DFT results

Task: estimate the HISS result for the F_O defect in a-In-Ga-Zn-O with a cation ratio of In:Ga:Zn = 2:1:1 (for EF at the conduction band minimum and ½F2 and ½O2 reservoirs, at the oxygen site formerly bound to gallium at 1.83 and 1.84 Å and zinc at 2.03 Å) (remark: a learned potential made the glass; not checked against measurements; one site in one model; includes a lasting rearrangement of the glass).
Answer: formation energy of the defect in the -1 charge state 0.70 eV

Task: estimate the DD-PBE0 result for Cl on O's site in amorphous InGaZnO4 of low density (4.75 g/cm³) (at an O site originally bonded to Ga at 1.82 Å, In at 2.06 Å, In at 2.11 Å, Fermi level at the conduction band minimum, against ½Cl2 and ½O2) (remark: a learned potential made the glass; not checked against measurements; one site in one model; a lower form of another sort isn't counted).
Answer: formation energy of the defect in the +1 charge state 2.77 eV

Task: estimate the HSE06 (relaxed in HSE06) result for interstitial molecular O2 in amorphous In2O3 (site-averaged next to voids, Fermi level at Ec, reference state: gaseous O2) (remark: a learned potential made the glass; not checked against measurements, and a related check on crystals missed; without dispersion).
Answer: formation energy of the defect in the 0 charge state 1.20 eV, formation energy of the defect in the -1 charge state 0.81 eV and formation energy of the defect in the -2 charge state 0.67 eV

Task: estimate the r2SCAN+rVV10//rev-vdW-DF2 result for adsorbed CH3C(CH)O on Rh(111) (remark: the same calculation in rev-vdW-DF2 missed its lab check; the slab's lower magnetic state isn't used).
Answer: formation energy E_f with respect to gaseous CH4, H2O and H2 2.62 eV

Task: estimate the r2SCAN+rVV10//rev-vdW-DF2 result for atomic H adsorbed on Si-terminated Mo3Si(110) (remark: the same calculation in rev-vdW-DF2 missed its lab check).
Answer: energy of formation from H2(g) -0.14 eV

Q: What does rev-vdW-DF2 give for SiH2Cl/NiSi(111) with mixed Ni/Si termination (remark: this method missed its lab check)?
A: The formation energy E_f with respect to gaseous SiH4, HCl and H2 is -1.77 eV.

Task: estimate the DD-PBE0 result for substitutional Cl on the O site in amorphous In-Ga-O (In:Ga = 3:1) (mean over sites, Fermi level at the conduction band minimum, against ½Cl2 and ½O2) (remark: a learned potential made the glass; not checked against measurements; the sites that gave a value needn't be typical; some sites trap no further electrons; some of its traps are shallow in r2SCAN, and may ionise in a larger cell).
Answer: formation energy of the defect in the -1 charge state 3.46 eV

Task: estimate the HISS result for substitutional F on the O site in amorphous In-Zn-O (In:Zn = 1:1) (on O site, pre-defect bond distances 1.93 Å to Zn and 2.11/2.13/2.62 Å to In, EC − EF = 0, w.r.t. ½F2 and ½O2) (remark: a learned potential made the glass; not checked against measurements; one site in one model).
Answer: formation energy of the defect in the +1 charge state -0.83 eV and formation energy of the defect in the -1 charge state 1.60 eV

Task: estimate the rev-vdW-DF2 result for AlH(CH3)2I adspecies on the Al termination of Al3Ti(110) (remark: this method missed its lab check; a bond is so stretched that an adsorbate may be little more than its pieces; some starts fell apart, so it may be short-lived).
Answer: formation energy referenced to solid Al and gas-phase CH4, HI and H2 -1.30 eV

Task: estimate the HISS result for a-Al2O3/a-InGaZnO4 interface with a nearby oxygen vacancy (at a depth of 5.1 Å in amorphous InGaZnO4 from interface 2, with 2 In and 2 Zn nearest neighbors, EF = E_VBM of a-InGaZnO4, relative to molecular O2) (remark: one site in one model; includes a wider rearrangement of the stack; not converged with the cell's size; a lower structure may be missing; not checked against measurements).
Answer: formation energy, charge state +2 -3.06 eV

Task: estimate the r2SCAN+rVV10//rev-vdW-DF2 result for adsorbed CH3C(O)CHCHCHC on Ru(0001) (remark: the same calculation in rev-vdW-DF2 missed its lab check).
Answer: formation energy E_f with respect to gaseous CH4, H2O and H2 5.01 eV

Q: What does r2SCAN+rVV10//rev-vdW-DF2 give for SiH3SiH2SiH2 adsorbed on Ru/Si-terminated CsCl-type RuSi(110) (remark: the same calculation in rev-vdW-DF2 missed its lab check; an adsorbate has partly split)?
A: The formation energy referenced to gas-phase SiH4 and H2 is -3.55 eV.